Calculated properties

## C3 Nb1 Si2 (Cm), B substituting for C (BC) (next to 2 Nb and 2 Si), substitution level 1/15
r2SCAN+SOC results
electronic density of states near the Fermi level (within about 0.4 eV): 0.274 states/eV per atom

## C1 Ru2 Y1 Zn2 (P4/mmm), neutral interstitial H (H_i), 24-atom supercell
OFR2 results
electronic density of states near the Fermi level (within about 0.4 eV): 0.434 states/eV per atom

## SrCaPt8B2 (P-31m)
HSEsol results
electronic density of states near the Fermi level (within about 0.4 eV): 0.372 states/eV per atom

## F6 Mo1 Sr1 (Fm-3m), O substituting for F (OF), substitution level 1/24
PBEsol results
electronic density of states near the Fermi level (within about 0.4 eV): 0.417 states/eV per atom
spin polarization near E_F: 99.95 %
cell spin magnetic moment: 7 Bohr magnetons
largest atomic spin magnetic moment: 1.234 Bohr magnetons

## dicobalt triselenide (Co2Se3) (R-3c), (0001) slab, 10.3 Å thick
PBEsol results
electronic density of states near the Fermi level (within about 0.4 eV): 0.785 states/eV per atom

## AlB2-type niobium diboride (P6/mmm), Ru substituting for Nb (RuNb), Ru doping level: 25%
vdW-DF-cx results
electronic density of states near the Fermi level (within about 0.4 eV): 0.325 states/eV per atom

## Mo3 V1 (Fm-3m), Ti substituting for vanadium (Ti_V), substitution level 1/8
PBEsol results
electronic density of states near the Fermi level (within about 0.4 eV): 0.567 states/eV per atom

## Cu1 Pt3 Sc2 Si4 (P-4m2), Ag substituting for Pt (AgPt) (12-fold site), substitution level 1/12
PBEsol results
electronic density of states near the Fermi level (within about 0.4 eV): 0.432 states/eV per atom

## CsCl-type PdIn, Rh substituting for In (RhIn), Rh doping level: 25%
LDA results
electronic density of states near the Fermi level (within about 0.4 eV): 0.636 states/eV per atom

## Co1 Ge4 Ni3 (Pm), neutral missing Co atom (VCo), 32-atom supercell
PBEsol results
electronic density of states near the Fermi level (within about 0.4 eV): 0.343 states/eV per atom

## Mo3 W1 Zr2 (R-3m), Nb substituting for W (NbW), substitution level 1/4
PBEsol results
electronic density of states near the Fermi level (within about 0.4 eV): 0.632 states/eV per atom

## Au1 C3 Ta4 (P63/mmc)
r2SCAN+SOC results
electronic density of states near the Fermi level (within about 0.4 eV): 0.377 states/eV per atom

## Ba1 Cu1 (R-3m), neutral missing Cu atom (VCu), 28-atom supercell
optPBE-vdW results
remark: doubtful: the average over energy may be far from the value at the Fermi level itself, and can even change the other way
electronic density of states near the Fermi level (within about 0.4 eV): 0.809 states/eV per atom

## Co3 Ni1 (P-6m2)
PBEsol results
electronic density of states near the Fermi level (within about 0.4 eV): 1.014 states/eV per atom
spin polarization near E_F: -59.74 %
largest atomic spin magnetic moment: 1.622 Bohr magnetons

## CuZr2Sb3 (P-4m2)
PBEsol results
electronic density of states near the Fermi level (within about 0.4 eV): 0.565 states/eV per atom

## CaF2-type cobalt disilicide
optB88-vdW results
electronic density of states near the Fermi level (within about 0.4 eV): 0.382 states/eV per atom

## Hf1 Pd1 Rh1 Sn1 (F-43m), neutral missing Pd atom (VPd), 32-atom supercell
TM results
electronic density of states near the Fermi level (within about 0.4 eV): 0.608 states/eV per atom

## Al1 B4 Cr2 V1 (Pmmm), W substituting for vanadium (W_V), substitution level 1/4
r2SCAN results
electronic density of states near the Fermi level (within about 0.4 eV): 0.355 states/eV per atom

## ZrWMo2S8 (P3m1)
GFN1-xTB (tight binding) results
remark: doubtful: it relaxed to a cell whose proportions differ from the given one's by over 8%
electronic density of states near the Fermi level (within about 0.4 eV): 0.196 states/eV per atom

## In2 P1 Sb1 (P3m1)
PBEsol results
electronic density of states near the Fermi level (within about 0.4 eV): 0.076 states/eV per atom

## P2 Pd5 Sr2 (P4/mmm), neutral missing Sr atom (VSr) (12-fold site), 36-atom supercell
r2SCAN+D3(BJ)-ATM results
electronic density of states near the Fermi level (within about 0.4 eV): 0.419 states/eV per atom

## Al4 Ga1 Se7 (Pmn21)
OFR2 results
remark: doubtful: the average over energy may be far from the value at the Fermi level itself, and can even change the other way
electronic density of states near the Fermi level (within about 0.4 eV): 0.230 states/eV per atom

## Pd1 Pt7 (Fm-3m)
HSE06 results
electronic density of states near the Fermi level (within about 0.4 eV): 1.232 states/eV per atom

## La1 N3 Ta1 Zr1 (P21/m)
TM results
electronic density of states near the Fermi level (within about 0.4 eV): 0.321 states/eV per atom

## CaCu4Si3 (P4/mmm), Bi substituting for Si (5-fold site), 1 in 12
LDA results
electronic density of states near the Fermi level (within about 0.4 eV): 0.340 states/eV per atom

## Hf7 N6 Zr1 (Pm), neutral missing N atom (VN) (site 5 of 6), 28-atom supercell
PBEsol results
electronic density of states near the Fermi level (within about 0.4 eV): 0.427 states/eV per atom

## Co3 Fe2 Pd1 (P3m1), Ni substituting for Co (NiCo) (site 3 of 3), Ni doping level: 8.33%
r2SCAN results
electronic density of states near the Fermi level (within about 0.4 eV): 0.826 states/eV per atom
spin polarization near E_F: -69.51 %
cell spin magnetic moment: 43.59 Bohr magnetons
largest atomic spin magnetic moment: 2.882 Bohr magnetons

## In2 Pt1 Y6 (P-62m), neutral interstitial O (O_i), 27-atom supercell
PBEsol results
electronic density of states near the Fermi level (within about 0.4 eV): 1.171 states/eV per atom

## A15 V3Au (Pm-3n)
r2SCAN+D3(BJ) results
electronic density of states near the Fermi level (within about 0.4 eV): 1.319 states/eV per atom

## rocksalt indium monoarsenide, N substituting for As (NAs), substitution level 1/16
mBEEF results
electronic density of states near the Fermi level (within about 0.4 eV): 0.419 states/eV per atom

## Mn23C6 (Fm-3m), O substituting for C, 1 in 6
PBEsol results
remark: doubtful
electronic density of states near the Fermi level (within about 0.4 eV): 1.143 states/eV per atom
spin polarization near E_F: 8.17 %
cell spin magnetic moment: 12.35 Bohr magnetons
largest atomic spin magnetic moment: 1.813 Bohr magnetons

## Al5 Ir1 Ni2 Rh2 (R3m)
PBEsol results
electronic density of states near the Fermi level (within about 0.4 eV): 0.412 states/eV per atom
VRH shear modulus G: 49.20 GPa
aggregate Young's modulus Y (VRH): 136.4 GPa
stiffness matrix element C11: 337.6 GPa
stiffness matrix element C12: 145.1 GPa
stiffness matrix element C13: 119.2 GPa